Computed values

Calculations on neutral Ba on the Ga site (BaGa) in Ba2GaAl4Si3 in P-4m2 (40 atoms per supercell) with r2SCAN+SOC yield a mean density of states in a window of roughly ±0.4 eV centred on EF of 0.411 states/eV per atom. Calculations on a Si-for-P substitution (SiP) (site 6 of 7) in ordered Ga0.5Al0.5P0.875As0.125 in Cm (1 of 21 replaced) with DFT-LDA (remark: doubtful: it includes the strain energy of another functional's geometry) yield a substitution energy E_sub of 2.41 eV. With MACE-MPA-0 (machine-learned potential), we obtain for IrNiCu4Ag in Cm an atomic volume of 13.1 Å^3/atom. Calculations on the (110) face of MgAuIn in F-43m (4.5 Å thick film) with HSE06 hybrid DFT (remark: doubtful: it includes the strain energy of another functional's geometry) yield an E_surf of 0.80 J m-2. Calculations on ordered BaHf0.5Zr0.5S3 in P4mm with r2SCAN meta-GGA yield an atomic volume of 25.2 Å^3/atom. Calculations on the (010) face of Ba2Si in Pnma (10.5 Å thick film) with r2SCAN meta-GGA yield an E_surf of 0.49 J m-2. Calculations on Sc6Pb2S in P-3m1 with SOGGA yield a mean density of states in a window of roughly ±0.4 eV centred on EF of 1.118 states/eV per atom. With PET-OMat-S (machine-learned potential), we obtain for Cr4Fe5 in I4/mmm an atomic volume of 11.4 Å^3/atom.